Computed values

Al3FeSc4 (P4/mmm, no. 123); OFR2; average DOS within approximately ±0.2 eV of the Fermi level: 0.341 states/eV per atom
Mn3Ta5 (P4/mmm, no. 123); vdW-DF3-opt1; average DOS within approximately ±0.2 eV of the Fermi level: 0.383 states/eV per atom
ZrTi2PdSi4 (Pm), +2.4% biaxial strain in the (010) plane, other dimensions held; DFT (r2SCAN); average DOS within approximately ±0.2 eV of the Fermi level: 0.433 states/eV per atom; strain energy: 15.23 meV atom⁻¹; direction-averaged in-plane stress σip (positive for tension): 6.360 GPa
MnNb8 (Fmmm, no. 69), P = 4 GPa; DFT (PBEsol); average DOS within approximately ±0.2 eV of the Fermi level: 1.091 states/eV per atom
Re2WV2 (R-3m, no. 166); DFT (LDA); average DOS within approximately ±0.2 eV of the Fermi level: 0.569 states/eV per atom
Cu2Co5Ru (P-6m2, no. 187); DFT (r2SCAN); average DOS within approximately ±0.2 eV of the Fermi level: 0.841 states/eV per atom; spin polarization P close to the Fermi level: -51.78 %; largest on-site spin moment: 1.849 μ_B
ordered PtSi0.25Ge0.75 (Pm, no. 6), -1% (100) biaxial strain; DFT (PBEsol); average DOS within approximately ±0.2 eV of the Fermi level: 0.237 states/eV per atom; strain energy: 2.334 meV atom⁻¹; direction-averaged in-plane stress σip (positive for tension): -2.280 GPa
Bi2FeNb6 (P-62m, no. 189); DFT (PBEsol); average DOS within approximately ±0.2 eV of the Fermi level: 0.781 states/eV per atom
BiCu3S4 (P-43m, no. 215); DFT (PBEsol); average DOS within approximately ±0.2 eV of the Fermi level: 0.610 states/eV per atom
TiV2SSe5 (P3m1); DFT (LDA); average DOS within approximately ±0.2 eV of the Fermi level: 0.577 states/eV per atom; spin polarization P close to the Fermi level: 8.13 %; largest on-site spin moment: 0.813 μ_B
NbTi2CrN4 (R3m, no. 160); DFT (PBEsol); average DOS within approximately ±0.2 eV of the Fermi level: 0.405 states/eV per atom; spin polarization P close to the Fermi level: -3.19 %; largest on-site spin moment: 2.082 μ_B
Cu3Au-type Pt3V; hybrid DFT (HSE06); average DOS within approximately ±0.2 eV of the Fermi level: 0.456 states/eV per atom; spin polarization P close to the Fermi level: 51.26 %; modulus of rigidity (Hill average): 106.7 GPa; Young's modulus E in the Hill approximation: 278.7 GPa; C11: 339.4 GPa; C12: 189.6 GPa
β-NiZn (Pm-3m); HISS; average DOS within approximately ±0.2 eV of the Fermi level: 0.425 states/eV per atom; mean Fermi velocity ⟨vF⟩: 6.537 10⁵ m/s
Sc4PAsBi2 (P2/m, no. 10), -1% (010) biaxial strain; DFT (PBEsol); average DOS within approximately ±0.2 eV of the Fermi level: 0.344 states/eV per atom; strain energy: 1.820 meV atom⁻¹; direction-averaged in-plane stress σip (positive for tension): -1.341 GPa
Pb2Se3 (R-3c, no. 167), -1% (0001) biaxial strain; r2SCAN+rVV10; average DOS within approximately ±0.2 eV of the Fermi level: 0.802 states/eV per atom; strain energy: 0.894 meV atom⁻¹; direction-averaged in-plane stress σip (positive for tension): -0.448 GPa
SnMn3 (Pm-3n, no. 223), fixed V3Sn cell; mTASK; average DOS within approximately ±0.2 eV of the Fermi level: 0.479 states/eV per atom; spin polarization P close to the Fermi level: -66.86 %; largest on-site spin moment: 3.871 μ_B [experimental value: unstrained SnMn3 (phase not stated): ordered moment 3 μB (for Mn, approximate, non-collinear 120 degree order)]
Ti5N4 (R-3m, no. 166), fixed Hf5N4 cell; v2-sregTM (remark: doubtful: a control may not isolate what it is meant to, or may not be quite as described); average DOS within approximately ±0.2 eV of the Fermi level: 0.724 states/eV per atom
Ta3Nb (Cmcm); DFT (PBEsol); average DOS within approximately ±0.2 eV of the Fermi level: 1.326 states/eV per atom
Al3MoTi4 (P4/mmm, no. 123), fixed Ti4MoRu3 cell; DFT (PBEsol); average DOS within approximately ±0.2 eV of the Fermi level: 0.874 states/eV per atom
ReMo2WS8, atomically thin sheet, uniaxial strain of -1% parallel to the shortest primitive vector; GFN1-xTB (tight binding); average DOS within approximately ±0.2 eV of the Fermi level: 0.339 states/eV per atom; strain energy: 0.994 meV atom⁻¹; uniaxial stress (tension positive): -0.833 N/m
Ni5CoFe (Imm2, no. 44), fixed FeNi5Pt cell; DFT (PBEsol); average DOS within approximately ±0.2 eV of the Fermi level: 1.348 states/eV per atom; spin polarization P close to the Fermi level: -74.70 %; largest on-site spin moment: 2.688 μ_B
K2NiF4-type RuSr2O4, P = 5 GPa; DFT (r2SCAN); average DOS within approximately ±0.2 eV of the Fermi level: 0.463 states/eV per atom
Fe4CoIn2 (R-3m); WC; average DOS within approximately ±0.2 eV of the Fermi level: 0.649 states/eV per atom; spin polarization P close to the Fermi level: -16.94 %; largest on-site spin moment: 2.389 μ_B
TaW7 (P4/mmm), +1% biaxial strain in the (100) plane; N12; average DOS within approximately ±0.2 eV of the Fermi level: 0.371 states/eV per atom; strain energy: 4.370 meV atom⁻¹; direction-averaged in-plane stress σip (positive for tension): 4.819 GPa
Al3NiPd2Zr3 (P-62m, no. 189), uniaxial [11-20] strain of +1%; hybrid DFT (HSE06); average DOS within approximately ±0.2 eV of the Fermi level: 0.213 states/eV per atom
CuCo (Pm-3m, no. 221), P = 10 GPa; WC; average DOS within approximately ±0.2 eV of the Fermi level: 0.813 states/eV per atom; mean Fermi velocity ⟨vF⟩: 3.404 10⁵ m/s; spin polarization P close to the Fermi level: -69.19 %; largest on-site spin moment: 1.409 μ_B
Ga3In2As2Sb3 (R3m, no. 160), fixed In2Ga3P2Sb3 cell; DFT (PBEsol); average DOS within approximately ±0.2 eV of the Fermi level: 0.042 states/eV per atom
Co5Ge3 (Cmmm, no. 65), +2.4% (010) biaxial strain; DFT (r2SCAN); average DOS within approximately ±0.2 eV of the Fermi level: 0.610 states/eV per atom; spin polarization P close to the Fermi level: -9.81 %; largest on-site spin moment: 1.316 μ_B
CuCoNiW (F-43m, no. 216); WC (remark: doubtful); average DOS within approximately ±0.2 eV of the Fermi level: 0.958 states/eV per atom; largest on-site spin moment: 0.678 μ_B
Pt4Co3Fe3 (P3m1, no. 156); HSE12s; average DOS within approximately ±0.2 eV of the Fermi level: 0.303 states/eV per atom; spin polarization P close to the Fermi level: -11.17 %; largest on-site spin moment: 3.575 μ_B
AuCu2GaS4 (I-42m), +2% biaxial strain in the (001) plane, other dimensions held; hybrid DFT (HSE06); average DOS within approximately ±0.2 eV of the Fermi level: 0.517 states/eV per atom
NiV (R-3m, no. 166); MS-B86bl; average DOS within approximately ±0.2 eV of the Fermi level: 1.037 states/eV per atom; mean Fermi velocity ⟨vF⟩: 3.647 10⁵ m/s